Computed values

compound & case & method & remark & core-level O 1s binding-energy shift (relative to its element's mean in the defect-free film) [eV] \\
\hline
amorphous InGaZnO4 & O atom (of a hydroxyl; neighbours Ga at 1.92 Å (which has 5 O), Zn at 1.98 Å (5 O); H at 0.983 Å; 0.98 Å from the defect) at interstitial H (charge -1; as a hydroxyl; nearest metals Ga at 2.4 Å, Ga at 2.4 Å, Zn at 2.6 Å, Zn at 3.1 Å and Zn at 3.1 Å) & r²SCAN ΔSCF & a learned potential made the glass; metals trap two of the electrons, and in HSE06 such forms are almost never as stable as charge +1; includes a lasting rearrangement of the glass; without the cell's charged background, about 0.2 eV higher per unit of positive charge & 0.32 \\